First-principles data

Si-terminated TiSi(210) slab with CH3I adsorbed (bulk axes b < c < a)
functional: RPBE//rev-vdW-DF2
remark: the same calculation in rev-vdW-DF2 missed its lab check on binding energies
adsorption free energy in the harmonic approximation at 200 °C and 10 Pa: 0.81 eV
adsorption free energy in the harmonic approximation at 300 °C and 10 Pa: 1.03 eV
adsorption free energy in the harmonic approximation at 400 °C and 10 Pa: 1.25 eV

Ir in place of one Si atom 1.5 Å below the Si-terminated CoSi2(111) surface
functional: rev-vdW-DF2
height of Ir relative to the top atomic plane of the clean surface: -1.38 Å
Ir offset from the lattice site: 0.08 Å
d_min(Ir–Co): 2.34 Å
d_min(Ir–Si): 2.60 Å
QTAIM charge of Ir: -0.62 e
maximum displacement of the host atoms: 0.05 Å

amorphous mixed oxide of indium, gallium and zinc in the atomic proportions 1:3:2, O atom (bonded to 1 In and 2 Ga at 1.82 to 2.17 Å), quenched sample no. 5, free of defects
functional: HSE06 on r²SCAN geometries
remark: such values missed their lab check; a learned potential made the glass
¹⁷O quadrupole coupling constant (C_Q): 4.65 MHz

SiMe3(OEt) adsorbed on α-cristobalite SiO2(101) with 4.9 single silanols per nm², coverage 0.61 per nm², intact
functional: r²SCAN+rVV10
shortest H···O hydrogen-bond distance (surface O-H donor): 1.61 Å
largest change in d(Si–O) from the free to the adsorbed molecule: 0.022 Å
largest change in d(C–O) from the free to the adsorbed molecule: 0.019 Å
largest change in d(Si–C) from the free to the adsorbed molecule: -0.011 Å

H interstitial in 3:2:1 (In:Ga:Zn) amorphous In-Ga-Zn oxide, H bound to a pair of In atoms at distances of 1.86 and 2.17 Å, q = -1, no O closer to H than the one at 2.39 Å
functional: r²SCAN
remark: a learned potential made the glass; this method's wavenumbers just missed their lab check
maximum harmonic vibrational wavenumber of H: 1380 1/cm
net atomic charge of H from Bader analysis: -0.47 e

uncovered (110) face of molybdenum, S atom (bonded to 3 O and C) of intact adsorbed MeSO3H, coverage = 0.89/nm2
functional: PBEsol ΔSCF on r²SCAN+rVV10 geometries
remark: not checked against measurements; at best metastable, as a reacted form is lower
core-level S 2p3/2 binding-energy shift (relative to S bonded to 3 O and C in gaseous MeSO3H, after adding the adsorbate-free surface's work function): -0.73 eV

H interstitial in 1:4:1 (In:Ga:Zn) amorphous In-Ga-Zn oxide, 1-Ga environment, 5-site mean
functional: HSE06
remark: a learned potential made the glass; not checked against measurements; in r2SCAN it would probably ionise first at some sites
minimum single-hop migration barrier of H among metal sites, q = -1: 0.98 eV

diamond cubic Si (space group No. 227), In-C pair (In_Si–C_i), spin-1/2 center with charge 0, near-Cs symmetry
functional: r²SCAN on HSE06 geometries
remark: sensitive to the k-mesh
total net spin on carbon atoms: 0.53 electrons
total net spin on indium atoms: 0.00 electrons
total net spin on silicon atoms: 0.47 electrons

unsupported 6-cation-layer ZrO2 (001) slab cleaved from the tetragonal P42/nmc phase, hkl in the 3.6 × 3.6 × 5.2 Å cell setting, 4 H2O/26 Å² adsorbed on each face
functional: r²SCAN+rVV10
remark: not checked against measurements; it may have no barrier to the lower form; only metastable
cation layer 1 effective coordination number (layers numbered from the surface, mean of top and bottom): 6.6
cation layer 2 effective coordination number (layers numbered from the surface, mean of top and bottom): 6.7
cation layer 3 effective coordination number (layers numbered from the surface, mean of top and bottom): 6.7

pair of neutral Mn and Rh atoms in vacuum, lowest state found, head-on (180° c.m. scattering), c.m. energies
functional: scalar-relativistic CCSD(T)
remark: not checked against measurements
classical turning point at 1 eV: 1.723 Å
classical turning point at 3 eV: 1.625 Å
classical turning point at 30 eV: 1.245 Å
classical turning point at 100 eV: 1.014 Å
classical turning point at 300 eV: 0.803 Å
classical turning point at 1000 eV: 0.600 Å

non-polar orthorhombic (Pbcn) ZrO2 with In on 6.25% of the cation sites and Ta on 6.25% of the cation sites, stress-free, one quasi-random Zr28In2Ta2O64 cell
functional: HSE06 on r²SCAN+rVV10 geometries
remark: not checked against measurements
top of the occupied states relative to that of the polar Pca2_1 phase, anion-aligned: -0.29 eV
anion-aligned conduction band edge, with the polar Pca21 phase's conduction band edge as zero: 0.20 eV

star-C4 adsorbed on Al-terminated θ-CuAl2(001), star-C4: three bare carbon atoms around a fourth
functional: RPBE//rev-vdW-DF2
remark: the same calculation in rev-vdW-DF2 missed its lab check; the surface itself rearranges
formation energy referenced to gas-phase CH4 and H2: 9.57 eV